| Formula | Method | Remark | Result |
|---|---|---|---|
| Pb in Al at 110 °C | DFT (PBEsol) | - | solute–vacancy binding energy 0.390 eV; frequency prefactor 1.54 THz |
| Sn in Cu at 425 °C and +0.7 GPa | Our DFT code (LDA) | positive pressure is hydrostatic tension | solute–vacancy binding energy 0.452 eV; exchange barrier 0.416 eV; Q (impurity diffusion) 1.76 eV; log₁₀ solute diffusivity (cm²/s) -14.70 |
| solute Pb in host Ag (T = 320 °C, −1.5 GPa applied) | VASP (PBE) | positive pressure is hydrostatic tension | solute–vacancy binding energy 0.321 eV; exchange barrier 0.308 eV; frequency prefactor 1.41 THz; log₁₀ solute diffusivity (cm²/s) -13.34 |